## Ge(100)-(2×1), with one H on each dimer atom, reaction Ge-H* + BCl3 → Ge-BCl2* + HCl (ligand exchange on a hydrogen-ended surface), 1.28 nm² cell
r²SCAN+rVV10 results
bond distance of the new B-Ge bond in the product state: 2.04 Å